PtPdNi2SiGe3 in Pm
functional: DFT-PBE
remark: doubtful: it includes the strain energy of another functional's geometry
ΔE_f: -0.4 eV/atom

Ga2Al4P2SbAs3 in P1
functional: MACE-MPA-0+D3(BJ) (machine-learned potential)
speed of sound (longitudinal, polycrystalline): 5.736 km s⁻¹
polycrystalline transverse sound velocity: 3.016 km s⁻¹
Debye temperature from elastic constants: 354.9 K

ordered Ga0.5Al1.5O3 in Cm, neutral vacant aluminum site (Va_Al) (site 2 of 3), 30-atom supercell, elemental reference states
functional: DFT-PBE
ΔE_f: 12.0 eV

AlNO4 in P21
functional: PBE0@PBE
calculated bandgap energy: 8.3 eV

BiSbSeTe2 in R3m, ultrathin sheet, 2 monolayers
functional: PBE+D3
remark: doubtful
ionisation energy: 4.8 eV

InPbI3 in Cmcm
functional: DFT-PBE
crystallographic density D_x: 5.430 g/cm^3
mean NN distance: 3.301 Å
lattice constant a: 4.682 Å
lattice constant b: 15.38 Å
c-axis length: 11.94 Å
avg. distance from In to its 8 NNs: 3.712 Å

Ge3C in P3m1, silicon atom occupying a germanium lattice site (Si_Ge) (site 6 of 6), 1 out of 24
functional: PBE+D3(BJ)
substitution energy E_sub: -0.1 eV

Hf2N2S in P63/mmc, (11-20) surface plane, 7.2 Å slab
functional: DFT-PBE
ionisation energy: 6.2 eV